Calculated properties

adsorbed SF6 on clean NiAl(110), not dissociated, surface concentration 1.08E14 cm-2 by r2SCAN+rVV10 (remark: this method missed its lab check; at best metastable, as a reacted form is lower in r2SCAN+rVV10) -> E_ad (negative values indicate attraction to the surface) -0.21 eV
hydroxylated m-HfO2(-111) surface (OH coverage: 2.3 nm⁻² terminal, 2.3 nm⁻² bridging), band of the O-H stretch of hydrogen-bonded OH bonded to two Hf (the lower in wavenumber of 2 such; one mode per cell) at the reacting site after the step O-H* + MoO2Cl2 → O-MoO2Cl* + HCl, simulation cell of 1.3 nm² by r2SCAN+rVV10 (remark: such values missed their lab check in r2SCAN+rVV10; the product may have lower forms) -> harmonic wavenumber 3248 cm⁻¹, harmonic wavenumber with deuterium substituted for hydrogen 2368 cm⁻¹
crystalline germanium (Fd-3m) with 6.8×10²⁰ cm⁻³ of nitrogen impurities occupying 1.56% of the lattice sites, neutral dopants arranged periodically, fixed undoped r2SCAN cell, without spin-orbit interaction, E_c evaluated at L by r2SCAN (remark: not checked against measurements) -> dopant-induced VB edge shift (host-core reference) -0.074 eV, Bloch character retained by the valence band edge 92 %, N contribution to the valence band maximum 1.9 %
amorphous InGaZnO4 (cooled at 270 K/ps), O atom (bonded to 2 In, 1 Ga and 1 Zn; 2.51 Å from the defect) at interstitial H (charge -1; as a hydroxyl; nearest metals Ga at 2.4 Å, In at 2.6 Å, In at 2.6 Å, Zn at 3.0 Å and Ga at 3.2 Å) by r2SCAN (remark: not checked against measurements; a learned potential made the glass; it may ionize in a larger cell; metals trap two of the electrons, and in HSE06 such forms are almost never as stable as charge +1; includes a lasting rearrangement of the glass; without the cell's charged background, about 0.2 eV higher per unit of positive charge; with the core hole its sign may differ) -> initial-state O 1s core-level shift (CLS) from the mean O binding energy in the defect-free film -0.08 eV, defect-induced initial-state shift in the O 1s binding energy of the same atom -0.02 eV